With r2SCAN+rVV10 with HSE06 band edges, we obtain for monoclinic Cu₂SnS₃(010)/orthorhombic Sc₂Se₃(001) an Ev(Cu₂SnS₃) - Ev(Sc₂Se₃) of 0.34 eV and an Ec(Cu₂SnS₃) - Ec(Sc₂Se₃) of -0.30 eV.
Calculations on tetragonal CoPt(100) grown on orthorhombic La₃TaO₇(001) with r2SCAN+rVV10 yield a shortest interatomic distance across the interface of 1.87 Å and an interface dipole of 1.05 eV.
Calculations on Pt(111) on N-ended Ta2N(11−21) (ε-Fe2N structure) with r2SCAN+rVV10 (remark: this method failed its lab check) yield a separation work of 3.14 J m-2, a W_adh (upper limit 2 × metal surface energy) of 3.14 J m-2 and an angle of contact of 60 °.
Calculations on the largely disordered MgSc/HfO₂ interface, with 4.5 interfacial O atoms per nm² with r2SCAN with HSE06 band edges (remark: a learned potential made the glass; doubtful) yield a p-type SBH of 4.671 eV.
Calculations on face-centered cubic Au(100) grown on monoclinic Bi₂In₄S₉(100) with r2SCAN+rVV10 yield a shortest interatomic distance across the interface of 2.39 Å and an interface dipole of -0.45 eV.
Calculations on cubic Yb(110) grown on tetragonal ZnGeP₂(110) with r2SCAN+rVV10 (remark: this method failed a lab check: work of separation) yield an ideal work of separation (W_sep) of 2.56 J m-2.
With r2SCAN with HSE06 band edges, we obtain for a Ca₂N contact on c-BN(001) (remark: this method failed its lab check) an n-type SBH of 2.38 eV and a p-type SBH of 3.40 eV.
With r2SCAN, we obtain for a Ta₂AlC contact on InGaP₂(001) an interfacial energy of 0.46 J m-2.
Calculations on a ScIn₃ contact on BeTe(110) with r2SCAN yield an interfacial energy of 0.17 J m-2.
Calculations on a CrB contact on 3C-SiC(100) with r2SCAN yield an interfacial energy of 2.96 J m-2.
With r2SCAN+rVV10 with HSE06 band edges, we obtain for Pmn21 Cu2MgSiS4(110) on R-3m KBiS2(10-11) an Ev(Cu₂MgSiS₄) - Ev(KBiS₂) of -0.38 eV.
With r2SCAN+rVV10, we obtain for the TaN(112̄0) (ε-TaN structure)–K(110) interface a separation work of 1.02 J m-2, a W_adh (upper limit 2 × metal surface energy) of 0.26 J m-2, an angle of contact of 0 ° and an interfacial spacing d of 2.48 Å.
Calculations on the B-terminated HfB₂(0001) (aluminium diboride structure)–Cu(111) interface with r2SCAN+rVV10 yield a separation work of 4.09 J m-2, a W_adh (upper limit 2 × metal surface energy) of 3.71 J m-2, an angle of contact of 0 ° and an interfacial spacing d of 1.80 Å.
Calculations on AlB2-type ThNi₂(101̄1) grown on rhombohedral Ga₂O₃(011̄2) with r2SCAN+rVV10 (remark: this method failed a lab check: work of separation) yield an ideal work of separation (W_sep) of 2.68 J m-2.
With r2SCAN+rVV10, we obtain for cubic GaP(110) grown on monoclinic HfSe₃(001) an ideal work of separation (W_sep) of 0.34 J m-2, a shortest interatomic distance across the interface of 3.20 Å and an interface dipole of 0.61 eV.
With r2SCAN+rVV10 with HSE06 band edges, we obtain for single-layer ZrNCl on a Ti₂CCl₂ electrode (remark: this method failed a lab check: a barrier's change between two contacts, against spectra) an n-type SBH of 0.258 eV and a p-type SBH of 2.623 eV.
With r2SCAN with hybrid band edges, we obtain for Ga₀.₉Ca₀.₁O₁.₄₅ deposited on GaN (remark: a learned potential made the glass) a valence-band offset ΔEv (barrier for holes) of 1.304 eV.
With dielectric-dependent PBE0, we obtain for Hf₀.₃Ge₀.₇O₂ deposited on 4H-SiC (remark: a learned potential made the glass) a calculated forbidden gap width of the dielectric of 6.584 eV.
With r2SCAN+rVV10, we obtain for cubic PrB₆(111) grown on rhombohedral B₆As(0001) (remark: this method failed a lab check: work of separation) an ideal work of separation (W_sep) of 2.28 J m-2.
Calculations on trigonal Te(101̄0) grown on orthorhombic BaZnF₄(110) with r2SCAN+rVV10 yield an ideal work of separation (W_sep) of 0.28 J m-2, a shortest interatomic distance across the interface of 2.97 Å and an interface dipole of -0.18 eV.
With r2SCAN with HSE06 band edges, we obtain for a Ca₅Au₂ contact on Si(100) (remark: this method failed its lab check) an n-type SBH of 0.27 eV and a p-type SBH of 0.84 eV.
Calculations on TiO₂(112) [I4₁/amd]/hexagonal ZnO(112̄0) with r2SCAN+rVV10 with HSE06 band edges yield an Ev(TiO₂) - Ev(ZnO) of -0.35 eV and an Ec(TiO₂) - Ec(ZnO) of 0.72 eV. In experiments on the interface of TiO2 with ZnO, the valence band offset is 0.57 eV (ZnO's edge is the higher, TiO2 is anatase) and the conduction band offset is 0.1 eV (ZnO's edge is the higher, nanostructure, ZnO nanosheets on rutile TiO2 nanowires, XPS and optical gaps).
Calculations on monoclinic ScAl₃N₄(010) grown on single-layer MoSe₂ with r2SCAN+rVV10 (remark: this method missed its lab check) yield a film ε∞,zz (z along the surface normal) of 4.80.
With r2SCAN+rVV10, we obtain for cuprite Cu₂O(110) grown on SiC(110) [F4̄3m] an ideal work of separation (W_sep) of 2.68 J m-2, a shortest interatomic distance across the interface of 1.70 Å and an interface dipole of -0.78 eV.
Calculations on a PbSn₀.₇₅Zr₀.₂₅O₃/LaScO₃ heterostructure on a (001) SrSnO₃ substrate with a dielectric-dependent hybrid with spin–orbit coupling (remark: this method failed a lab check: barrier for electrons) yield an Ec(LaScO₃) - Ec(PbZr₀.₂₅Sn₀.₇₅O₃) of 2.323 eV.
With r2SCAN with HSE06 band edges, we obtain for La on Ga2AsSb(001) (remark: this method failed a lab check: a barrier's change between two contacts on one III–V crystal; this method failed a lab check: a barrier's change between two nitrides or other such compounds on Si or Ge) an n-type SBH of -0.21 eV and a p-type SBH of 0.62 eV.
With r2SCAN, we obtain for the crystalline Cu₃Ta/HfO₂ interface, with 4.5 interfacial O atoms per nm² (remark: a learned potential made the glass; this method failed its lab check) an effective work function of 4.243 eV.
With r2SCAN+rVV10, we obtain for Fdd2 Y3Ge5(011) on I-42d MgGeAs2(100) a shortest interatomic distance across the interface of 2.46 Å and an interface dipole of 0.06 eV.
With r2SCAN+rVV10, we obtain for tetragonal NbP(103) grown on tetragonal CuInS₂(101) (remark: this method failed a lab check: work of separation) an ideal work of separation (W_sep) of 1.03 J m-2.
With dielectric-dependent PBE0, we obtain for amorphous Ga0.6Si0.4O1.7 on GaN (remark: a learned potential made the glass) a calculated forbidden gap width of the dielectric of 6.386 eV.
With r2SCAN with HSE06 band edges, we obtain for a TaSi₂ contact on Si(110), with segregated As (remark: this method failed its lab check) an n-type SBH of 0.35 eV and a p-type SBH of 0.77 eV.
With r2SCAN+rVV10 with HSE06 band edges, we obtain for orthorhombic CaSnO₃(100)/antifluorite Na₂O(110) an Ev(CaSnO₃) - Ev(Na₂O) of -0.93 eV and an Ec(CaSnO₃) - Ec(Na₂O) of -0.32 eV.